Formula & Case & Functional & Axial stress at an applied strain of 15.75% [GPa] & Axial stress at an applied strain of 16.5% [GPa] & Axial stress at an applied strain of 18% [GPa] \\
\hline
Σ9 (221)[1-10] symmetric tilt grain boundary in face-centred cubic Cu with Sb replacing Cu at the boundary & 0.39 nm² of GB area per Sb atom, stretched perpendicular to the GB plane at 0 K, in-plane lattice parameters fixed, bicrystal of 80 sites, 5.1 Å minimum width, GBs 12 Å apart, strain measured from the undoped bicrystal length, tension taken as positive & RPBE & 8.0 & 8.4 & 9.1 \\